crystal  space group  case  theory  remark  result  observed
PdNiGe  P4/nmm  point defect As_Pd, 1 out of 8  v2-sregTM  -  density of states within about 0.4 eV of the Fermi energy 0.352 states/eV per atom  -
LiRaAgAs2  I-4m2  (100) surface, slab thickness = 9.2 Å  GGA-PBEsol  -  calculated Eg 0.00 eV  -
SrCa2TeO6  R-3  point defect H_O, 1 out of 18  DD-r2SCANH  doubtful  calculated width of the largest electronic gap close to EF 2.966 eV  -
alpha-SnS  Pnma  Nb substituting for Sn, 1 in 16  PBEsol+DMFT  -  maximum PM-phase persistent d-shell moment 2.611 μB; highest instantaneous on-site magnetic moment of the d electrons 2.854 μB  -
Ti5Nb2  C2/c  (001) surface, 10.7 Å film  GGA-PBEsol  doubtful: the cells may differ in a second way, such as a distortion that only some of them made, so their differences needn't come from the stated change  density of states within about 0.2 eV of the Fermi energy 1.518 states/eV per atom  -
Ti3Al  P63/mmc  (10-10) surface, 14.8 Å film  LAK  -  electron work function 3.57 eV  -
trirutile nickel antimonate  -  (100) surface, slab thickness = 7.0 Å  HISS  -  net spin moment 0.22 μ_B/atom  -
Ta5Ru  Cmmm  (010) surface, 20.5 Å film  LDA  -  electron work function 4.57 eV  -
Ba2Ga3Si  P-6m2  point defect Al_Si, 1 out of 4  GGA-PBEsol  -  ΔE_sub 0.31 eV  -
Ag7Cu2  C2/m  (100) surface, slab thickness = 13.0 Å  HSE  -  calculated Eg 0.00 eV  -
Sr2Zn3O5  Immm  -  r²SCAN  -  a-axis lattice constant 3.361 Å; unit cell dimension b 4.200 Å; lattice constant c 18.30 Å  -
BiSbSeTe2  Cm  Ge substituting for Bi (next to 3 Se and 3 Te), 1 in 6  r2SCAN+D3(BJ)  -  a-axis lattice constant 7.315 Å; unit cell dimension b 4.194 Å; lattice constant c 20.43 Å; doped-site bond distance d_avg, averaged over the 6 nearest neighbours 2.989 Å; volume change per atom -1.907 %  -
SnSi2  P2/m  point defect V_Si× (site 1 of 4), 24-site supercell, μ_Sn at the Sn-rich limit  SevenNet-0 (machine-learned potential)  -  E_f 1.25 eV  -
Mg2Rh5NiB2  P4/mbm  point defect V_Mg×, 40-atom host supercell  GGA-PBEsol  doubtful  cell spin magnetic moment 4.357 μB; largest single-site spin moment (m_max) 0.690 μB  -
Sc2CoAs  Amm2  point defect P_As, 1 out of 6  PBEsol+DMFT  -  maximum PM-phase persistent d-shell moment 0.281 μB; highest instantaneous on-site magnetic moment of the d electrons 1.443 μB  -
SnGe4Se2Te3  R3m  (11-20) surface, slab thickness = 8.3 Å  r2SCAN+SOC  doubtful: it includes the strain energy of another functional's geometry  surface energy per unit area 0.20 J m-2  -
BaSrAg6In  P3m1  -  r²SCAN  -  enthalpy of formation -0.22 eV/atom  -
RuIrCu  P4/nmm  -  GGA-PBEsol  -  C33 332.6 GPa; C44 171.5 GPa; ν_VRH 0.269; polycrystalline longitudinal sound velocity 5.561 km s⁻¹; transverse elastic wave velocity in the polycrystal 3.128 km s⁻¹; ΘD (elastic) 440.7 K  -
BiSb3V4O16  P2  -  GGA-PBEsol  -  volume per atom 12.9 Å3/atom  -
rocksalt chromium nitride  -  point defect Hf_Cr, 25% Hf doping  WC  not the ground state  density of states within about 0.4 eV of the Fermi energy 0.565 states/eV per atom; spin polarisation near the Fermi level 52.70 %; cell spin magnetic moment 8.093 μB; largest single-site spin moment (m_max) 2.372 μB  -
Y2IrNi3Ga4  P-4m2  neutral Ga-on-Y antisite, 30-atom cell  AM05  -  density of states within about 0.4 eV of the Fermi energy 0.529 states/eV per atom  -
IrCo7Ni2  C2/m  (100) surface, 6.2 Å film  HSE  -  density of states within about 0.2 eV of the Fermi energy 0.347 states/eV per atom; spin polarisation near the Fermi level -24.37 %; largest single-site spin moment (m_max) 2.122 μB  -
rutile molybdenum dioxide  P42/mnm  -  GGA-PBEsol  -  enthalpy of formation -1.79 eV/atom  formation enthalpy -130 kcal/mol, or -1.879 eV/atom (tetragonal, TiO2 type, 298 K)
LaIrZn  Pnma  (010) surface, slab thickness = 8.3 Å  r²SCAN  -  mean nearest-neighbor separation 2.635 Å; film thickness t from the outermost nuclear positions 6.509 Å; closest atom–atom distance 2.560 Å  -